Computed values

At the harmonic transition-state theory on rev-vdW-DF2 level, CH$_3$CH$_2$CH$_2$CH$_3$* → CH$_3$CH$_2$CH$_2$CH$_2$* + H* on Mo(110) (remark: this method missed its lab check on barriers) shows a log10 of the rate constant of the forward reaction in s⁻¹ at 200 °C of 6.0, a log10 of the rate constant of the forward reaction in s⁻¹ at 300 °C of 7.1, a log10 of the rate constant of the forward reaction in s⁻¹ at 400 °C of 7.8, a log10 of the reverse rate coefficient in s⁻¹ per surface site at 300 °C, for unit coverages of the reacting species of 0.8 and a log10 of the fraction of gas-phase collisions with the surface that lead to reaction at 300 °C of -4.3.

At the harmonic transition-state theory on r2SCAN+rVV10//rev-vdW-DF2 level, the reaction HCOOH* → CHOH* + O* on Ru(0001) precovered with 5.9 CO per nm² (1.02 nm² cell) (remark: the same calculation in rev-vdW-DF2 missed its lab check on clean surfaces' barriers) shows a log10 of the rate constant of the forward reaction in s⁻¹ at 200 °C of 2.7, a log10 of the rate constant of the forward reaction in s⁻¹ at 300 °C of 4.4 and a log10 of the rate constant of the forward reaction in s⁻¹ at 400 °C of 5.6.

According to harmonic transition-state theory on RPBE//rev-vdW-DF2, CHCHCHCHCHCH* → CHCHCHCHCHC* + H* on Rh(111) has a log10 of the rate constant of the forward reaction in s⁻¹ at 200 °C of 9.5, a log10 of the rate constant of the forward reaction in s⁻¹ at 300 °C of 10.2, a log10 of the rate constant of the forward reaction in s⁻¹ at 400 °C of 10.7 and a log10 of the reverse rate coefficient in s⁻¹ per surface site at 300 °C, for unit coverages of the reacting species of 8.0.